a (-1 2 1)-oriented Li5Ni3O10Ti2 surface (P-1) was studied in r2SCAN+U, where its ΔE_H* (anion site) equals -1.54 eV.
Within DFT-HSE06, Ga4GeSb2Se (I-4) is found to have a calculated smallest direct band-gap energy Eg,dir of 0.82 eV and a calculated Eg (with SOC) of 0.65 eV.
Within GW (G0W0 from r2SCAN), magnesium silicide (Mg2Si) (Fm-3m) (start: r²SCAN) is found to have a calculated E_gap of 0.8 eV. When it is measured, the band gap is 0.77 eV (cubic).
YHgIn (P-62m) was studied in DFT-r2SCAN, where its volume equals 25 Å3/atom.
Within DFT-r2SCAN, a (1 0 3)-oriented Hf2RhTa2 surface (I4/mmm) is found to have a surface energy σ of 2.2 J/m2.
GaGeO3 (P-31m) was studied in DFT-HSE06 (remark: or more), where its min[E_CB2(k) − E_CB1(k)] for k near the CBM (HSE06) equals 3 eV.
kesterite copper cadmium germanium selenide was studied in DFT-r2SCAN, where its volume equals 23 Å3/atom.
Ca3CrNi4O32S8 (P-1) was studied in r2SCAN+U, where its volume equals 12 Å3/atom.
Within HSE06, as a correction to r2SCAN+rVV10, a (0 0 1)-oriented PbS3 surface (P21/m) (remark: from the mean of two faces 0.6 eV apart) is found to have a HSE06 E_vac − E_VBM at the most stable surface of 4.72 eV and an electron affinity (EA) from the HSE06 hybrid functional of 4.28 eV.
Within HSE06, as a correction to r2SCAN+rVV10, a (0 1 0)-oriented AlCdCuTe3 surface (Cm) is found to have an ionization potential from the HSE06 hybrid functional of 5.13 eV and a depth of the HSE06 conduction band edge below the vacuum level at the most stable surface of 3.49 eV.
CPbZr3 (Cmcm) was studied in r2SCAN+rVV10, where its volume equals 19 Å3/atom.
Ba5Li2O15W3 (P63mc) was studied in r2SCAN+rVV10, where its total magnetic moment per atom equals 0.0 μB per atom.
Within r2SCAN+rVV10, F6GaLiMg (P42nm) (gap: HSE06, wavelength: 589, thickness: 500) is found to have a calculated Kane parameter Ep for the transition across the lowest direct bandgap of 0.00 eV.
TlAs3O8 (C2/c) was studied in DFT-HSE06, where its calculated smallest direct band-gap energy Eg,dir equals 5.09 eV, its ρ equals 5.28 g/cm3 and its E_compound − E_competing phases equals -17 meV atom⁻¹.
Within r2SCAN+rVV10, Cu2HgSe2SiTe2 (C2) is found to have a shear modulus G of 24 GPa and a modulus of elasticity of 64 GPa.
Within DFT-r2SCAN, dititanium nitride (Ti2N) (P4/mmm) is found to have a shear modulus G of 123 GPa and a modulus of elasticity of 310 GPa.
a (10-10)-oriented F6LiPbRb surface (P-31c) was studied in HSE06, as a correction to r2SCAN+rVV10, where its ionization potential from the HSE06 hybrid functional equals 10.07 eV and its depth of the HSE06 conduction band edge below the vacuum level at the most stable surface equals 4.36 eV.
Within DFT-PBEsol, C2SiV4 (Cmcm) is found to have a shear modulus G of 126 GPa and a modulus of elasticity of 324 GPa.
FeMgO14P4V (P1) was studied in r2SCAN+U, where its largest atom-resolved magnetic moment equals 4.01 μ_B, its spontaneous magnetization equals 0.00 T and its FM stabilisation energy against the most favourable competing order equals -1 meV per magnetic atom.
Within DFT-HSE06, Al2CrLi3O6 (C2/m) is found to have a calculated smallest direct band-gap energy Eg,dir of 5.81 eV.
Within DFT-r2SCAN, LaGaTeO6 (P312) is found to have a ΔEf of -2.2 eV/atom.
Within DFT-HSE06, Hf2InN (P63/mmc) is found to have a total magnetic moment per atom of 0.0 μB per atom.
Within r2SCAN+rVV10, Cd8Zn23CoTe32 (P-42m) is found to have a bulk modulus of 50 GPa.
Within DFT-r2SCAN, Sr3Mg2In9 (Immm) is found to have a ΔEf of -0.4 eV/atom.
Within BEEF-vdW, Sn5Sr3 (Cmcm) is found to have a calculated E_gap of 0.0 eV.
Ca3Ge4N3Ni4 (I4/mmm) was studied in DFT-r2SCAN, where its shear modulus G equals 56 GPa and its modulus of elasticity equals 145 GPa.
Cu2In2MgS5 (C2221) was studied in DFT-r2SCAN, where its volume equals 22 Å3/atom.
Within r2SCAN+U, B16MgNi7O32 (C2) is found to have a shear modulus G of 124 GPa and a modulus of elasticity of 309 GPa.
Within r2SCAN+rVV10, SbTa3 (Pm-3n) is found to have a total magnetic moment per atom of 0.0 μB per atom.
pyrochlore Ho2O7V2 was studied in DFT-r2SCAN (remark: 4f moments left out), where its largest atom-resolved magnetic moment equals 0.83 μ_B, its spontaneous magnetization equals 0.19 T and its FM stabilisation energy against the most favourable competing order equals 10 meV per magnetic atom.
Gd2MgO6Pt (P21/c) was studied in DFT-r2SCAN, where its calculated E_gap equals 2.6 eV.
Within DFT-r2SCAN, a (0 0 1)-oriented BiPd6Zr surface (P4/mmm) is found to have a surface energy σ of 1.0 J/m2.